Formula & Symmetry & System & Theory & Result \\
\hline
titanium tantalum tungsten nitride TiTa$_{2}$WN$_{4}$ & P3m1 & Nb replacing Ta ($\mathrm{Nb_{Ta}}$) (site 1 of 2), 1 out of 8 & rMS-RPBEl & density of states within about 0.4 eV of the Fermi energy 0.245 states/eV per atom \\
Li2Ba2PSb & P-6m2 & neutral P vacancy, 24-atom cell & r2SCAN & total spin moment m$_{s}$ of the cell 0.925 μ_B; largest on-site spin moment 0.013 μ_B \\